First-principles data

CuTcO<sub>4</sub> (space group I-4) by r2SCAN+rVV10 => mean atomic volume 15.0 Å³ per atom
PtIn<sub>2</sub> (C<sub>1</sub>) with In richness of 0.15 by PBE (five facets) => fractional area of the dominant facet family 56.3 %
BaAuP (space group Cmcm), (100) surface by r2SCAN+rVV10 => ionization potential 3.72 eV
Pt<sub>5</sub>InP (space group P4/mmm), (112) surface by DFT-r2SCAN => work function Φ 5.16 eV
Zr2Ga2SiTe (space group Cmcm) by r2SCAN+rVV10 => crystal density 6.88 g/cm³, cohesion energy 4.94 eV atom⁻¹, N(E<sub>F</sub>) 0.323 per eV per atom
Ba<sub>6</sub>Sb<sub>4</sub>O<sub>9</sub> (space group P3m1) by DFT-HSE06 => calculated E<sub>g</sub>^dir 1.63 eV
double perovskite Sr<sub>2</sub>AlSbO<sub>6</sub> by DFT-r2SCAN => total magnetic moment per atom 0.00 Bohr magnetons per atom
antifluorite Li<sub>2</sub>S by DFT-r2SCAN => total magnetic moment per atom 0.00 Bohr magnetons per atom
MoS<sub>2</sub>:P ([P] = 10^18 cm⁻³, growth temperature 635 °C, anion share 0.65) by HSE06 defect energies in mass action (remark: in holes, at the solubility limit) => log10 doping limit (cm⁻³) 16.21
CaCu<sub>2</sub> (space group Imma), (121) surface by DFT-PBE => work function Φ 3.19 eV
CsSb4O6I (space group P6/mmm) by DFT-HSE06 => calculated band gap 3.29 eV
CsMgPt<sub>5</sub>P<sub>2</sub> (space group P4/mmm) by r2SCAN+rVV10 => crystal density 11.53 g/cm³, energy relative to competing phases -45 meV atom⁻¹, cohesion energy 5.20 eV atom⁻¹, N(E<sub>F</sub>) 0.34 per eV per atom